DFT results

Ba5Zn3Cd3 (space group P-6m2) / HSEsol+SOC (remark: doubtful: it includes the strain energy of another functional's geometry) / Ba5Zn6–Ba5Cd6 mixing energy (P-6m2 endmembers as reference): -5.449 meV atom⁻¹